First-principles data

BaPtGe (space group P2_13, #198) by r²SCAN => Ba root mean square displacement (1D RMSD) at 298 K 0.105 Å, Pt root mean square displacement (1D RMSD) at 298 K 0.094 Å, Ge root mean square displacement (1D RMSD) at 298 K 0.097 Å